When an O atom (bonded to 2 In, 1 Ga and 1 Zn; 3.63 Å from the defect) at interstitial H (charge +1; as a hydroxyl; nearest metals Zn at 2.5 Å, Ga at 2.5 Å, In at 2.6 Å, In at 3.4 Å and In at 3.4 Å) in amorphous InGaZnO4 is calculated with r2SCAN meta-GGA (remark: such values missed their lab check; a learned potential made the glass), the quadrupole coupling C_Q of ¹⁷O is 2.93 MHz and the field-gradient asymmetry η is 0.81.